{"formula": "Cu4ZnCdGe2Se8", "sg": "Amm2", "xc": "r²SCAN", "mixing energy relative to Cu₂ZnGeSe₄ and Cu₂CdGeSe₄ in the Fmm2 structure [meV atom⁻¹]": 4.043}